Computed values

When Ga_Au in δ-AuSn (25% Ga doping) is calculated with PBEsol, the near-Fermi-level density of states (DOS, window half-width ≈ 0.4 eV) is 0.386 states/eV per atom.